{"compound": "parallel bilayer of boron phosphide on WS2 sliding from AbA Bc to AbA Ca stacking", "system": "sites lettered from the bottom, anions in capitals, strained to a common lattice", "method": "r²SCAN+rVV10", "remark": "not checked against measurements; only one of the two stackings is stable, so it can't switch", "change in the electrostatic potential step (top vacuum minus bottom vacuum) [mV]": -22.0, "switchable 2D polarization (half the absolute change in out-of-plane dipole moment per unit area) [pC/m]": 0.097}